In experiments on Mg2Ge (Fm-3m), the smallest direct gap is 1.64 eV (antifluorite, E0 transition at k = 0, tentative assignment, electroreflectance). antifluorite dimagnesium germanide was studied in QSGW, where its minimum direct band gap (QSGW) equals 2.04 eV.
tetragonal ordered Mg0.5Hg0.5SnAs2 (#82) was studied in QSGW, where its minimum direct band gap (QSGW) equals 0.56 eV.